Calculated properties

With DD-PBE0 on r2SCAN+rVV10 geometries, we obtain for Hf-doped SrTiO$_3$ perovskite (6 Hf replacing Ti per 8 f.u.) (one SQS supercell relaxed to zero stress, P21 symmetry) (remark: not checked against measurements) a theoretical band gap of 5.0 eV.
Calculations on amorphous indium zinc oxide (In:Zn = 2:1 in atomic ratio) with interstitial oxygen (at a site where it rests at charge 0 as a peroxide ion, with O bonded to In at 2.21 Å, In at 2.27 Å, In at 2.27 Å, and O bonded to In at 2.09 Å, In at 2.36 Å, In at 2.64 Å, Fermi level at the conduction band minimum, against ½O2) with r²SCAN (remark: a learned potential made the glass; not checked against measurements, and a related check on crystals missed; a single hole may be bound too weakly; one site in one model) yield a formation energy (charge -1) of 0.26 eV.
With LAK on r2SCAN geometries, we obtain for an O atom (neighbours Ga at 1.98 Å (which has 5 O), Ga at 2.04 Å (5 O), Zn at 2.11 Å (4 O), In at 2.15 Å (5 O); 2.53 Å from the defect) at an O vacancy holding one H (charge +1; as H on metal; the missing O was bonded to 1 In, 1 Ga and 1 Zn; nearest metals Zn at 1.7 Å, In at 2.1 Å, Ga at 2.5 Å, Ga at 3.0 Å and Zn at 3.6 Å) in amorphous 2:1:1 indium-gallium-zinc oxide (remark: such values missed their lab check; a learned potential made the glass; includes a lasting rearrangement of the glass) a quadrupole coupling C_Q of ¹⁷O of 3.34 MHz and a field-gradient asymmetry η of 0.54.
With r2SCAN on HSE06 geometries, we obtain for a defect pair of a missing carbon atom and the hydrogen interstitial (v$_{C}$–H$_{i}$) in 4H-silicon carbide (4H polytype, charge 0, spin 1/2, on the quasi-cubic site of C, about Cs symmetry, nucleus: Si with 1 H at 1.75 Å and 3 C at 1.87 to 1.90 Å, with the most spin) (remark: the isotropic part lacks core polarization) an isotropic ²⁹Si hyperfine coupling a of -386 MHz and an axial ²⁹Si hyperfine coupling b (A∥ = a + 2b) of -44.5 MHz.